trigonal SnGeSi₄ [P3m1], neutral Si vacancy defect (site 7 of 8), supercell size: 36 atoms, reference: pure elements by BEEF-vdW (remark: doubtful: it includes the strain energy of another functional's geometry) → E_f 0.67 eV
triclinic HgZn₃SSe₃ [P1], neutral Se interstitial, supercell size: 32 atoms, reference: pure elements by SevenNet-l3i5 (machine-learned potential) → E_f 1.58 eV
NbMoWPt2Si6 [Cm] by PBEsol → mean atomic volume 14.3 Å3/atom
orthorhombic La₂OSe₂(110) surface [Cmc2₁], 4.0 Å thick layer by PBEsol → surface energy γ 0.70 J/m2
rhombohedral SrCo₄O₈ [R3̄m], neutral Co interstitial, supercell size: 26 atoms, reference: pure elements by BEEF-vdW (remark: doubtful: it includes the strain energy of another functional's geometry) → E_f 0.36 eV
Mg2ZnO3 [P-3m1], neutral H interstitial, 24-atom cell by r2SCAN → total magnetic moment per cell 0.958 μB, maximum local spin moment 0.180 μB
monoclinic Pd₂NiF₈ [C2/m] by SOGGA (remark: not the ground state; doubtful) → net magnetic moment μ 0.19 μ_B/atom
Ni7Sn [Fm-3m], Pt substituting for Ni (next to 12 Ni), 1 in 28 by MVS → near-Fermi-level density of states (DOS, window half-width ≈ 0.4 eV) 1.093 states/eV per atom, near-EF spin polarization -68.30 %, maximum local spin moment 0.815 μB
monoclinic BaLa₅Sb₆ [C2/m] by HSEsol → near-Fermi-level density of states (DOS, window half-width ≈ 0.4 eV) 0.449 states/eV per atom
TaAs [P63/mmc], (10-10) surface, 17.3 Å film by HLE17 → WF 5.30 eV
tetragonal MgIrGe(100) surface [P4/nmm], 8.2 Å thick layer by PBEsol → WF 4.30 eV
orthorhombic InGaAl₂Sb₄ [Amm2], neutral Sb vacancy defect (site 2 of 6), 32 atoms/cell by HSE06 (remark: doubtful) → total magnetic moment per cell 0.000 μB, maximum local spin moment 0.000 μB